{"compound": "niobium diphosphide", "space_group": "C2/m, no. 12", "system": "-1% biaxial strain in the (001) plane", "method": "SCAN+rVV10", "strain energy E_s [meV per atom]": 3.396, "avg. in-plane stress (+ = tension) [GPa]": -3.323}